Calculated properties

Calculations on Ca₃Cd₃Sb₄ (space group #111) (6 GPa) with DFT (PBEsol) yield a volume of 29.4 A^3/atom.